First-principles data

Within DFT-r2SCAN, Sbᵢ× in NiAu₂Sb₆ in P3̄1m (27-atom supercell) is found to have a density of electronic states g(E) within roughly 0.4 eV on either side of the Fermi level of 0.482 states/eV per atom.
Al_{Ag}× (next to 2 Ag, 6 Al and 4 Co) in Co₃Ag₂Al₃ in C2 (32-atom supercell) was studied in AM05, where its density of electronic states g(E) within roughly 0.4 eV on either side of the Fermi level equals 0.960 states/eV per atom, its DOS spin polarization near E_F equals -53.18 %, its total spin magnetic moment of the cell equals 11.18 μB and its highest spin magnetic moment among all atomic sites equals 1.248 μB.
Within DFT-PBEsol, a neutral Mg vacancy in SrMg2Au4Al in R-3m (32-atom cell) is found to have a density of electronic states g(E) within roughly 0.4 eV on either side of the Fermi level of 0.358 states/eV per atom.
Within EV93, Moᵢ× in NbMo₂ReS₈ in Pmm2 (24-atom supercell) (remark: doubtful: the cells may differ in a second way, such as a distortion that only some of them made, so their differences needn't come from the stated change) is found to have a density of electronic states g(E) within roughly 0.4 eV on either side of the Fermi level of 0.348 states/eV per atom.
Within DFT-PBEsol, YNi₅B₂ in Immm is found to have a density of electronic states g(E) within roughly 0.4 eV on either side of the Fermi level of 0.532 states/eV per atom.
Ti₃Sb in Pm3̄n was studied in DFT-r2SCAN, where its density of electronic states g(E) within roughly 0.4 eV on either side of the Fermi level equals 1.405 states/eV per atom.
Within DFT-r2SCAN, Ti_{Mo}× (site 1 of 3) in Zr₂TiMo₃N₆ in P312 (36-atom supercell) is found to have a density of electronic states g(E) within roughly 0.4 eV on either side of the Fermi level of 0.327 states/eV per atom.
W₃CoNiAl₃ in P6̄2c was studied in DFT-HSE06, where its density of electronic states g(E) within roughly 0.4 eV on either side of the Fermi level equals 0.550 states/eV per atom.
Within DFT-HSE06, Li substituting for Rh in Ti2Rh in I4/mmm (1 in 9) is found to have a density of electronic states g(E) within roughly 0.4 eV on either side of the Fermi level of 0.424 states/eV per atom.
Within DFT-r2SCAN, Co_{Ir} in Ca₅Ir₃O₁₂ in P6̄2m (1 in every 6 substituted) (remark: doubtful: the cells may be in different spin or electronic states, so their differences needn't come from the stated change) is found to have a density of electronic states g(E) within roughly 0.4 eV on either side of the Fermi level of 0.312 states/eV per atom.
A neutral Sc-on-La antisite (site 2 of 2) in La3Y12Sc in P4/mmm (32-atom cell) was studied in HSEsol, where its density of electronic states g(E) within roughly 0.4 eV on either side of the Fermi level equals 1.392 states/eV per atom.
Within GFN1-xTB (tight binding), ordered TiTa₀.₅Nb₀.₅Se₄ in Cm is found to have a density of electronic states g(E) within roughly 0.4 eV on either side of the Fermi level of 1.186 states/eV per atom.
Within DFT-PBEsol, MnFeSi₄ in P4/mmm is found to have a density of electronic states g(E) within roughly 0.4 eV on either side of the Fermi level of 0.543 states/eV per atom, a DOS spin polarization near E_F of -6.50 % and a highest spin magnetic moment among all atomic sites of 0.214 μB.
Si_{Ge} in SrLaAuGe in F4̄3m (1 in every 8 substituted) was studied in DFT-r2SCAN, where its density of electronic states g(E) within roughly 0.4 eV on either side of the Fermi level equals 0.271 states/eV per atom.
Within DFT-HSE06, Hf_{Ti} (next to 2 Ir and 6 Ru) in Ti₆Ru₅Ir in Immm (1 in every 12 substituted) is found to have a density of electronic states g(E) within roughly 0.4 eV on either side of the Fermi level of 0.253 states/eV per atom.
Within r2SCAN+D4, Hᵢ× in cubic perovskite potassium copper fluoride (40-atom supercell) is found to have a density of electronic states g(E) within roughly 0.4 eV on either side of the Fermi level of 0.349 states/eV per atom.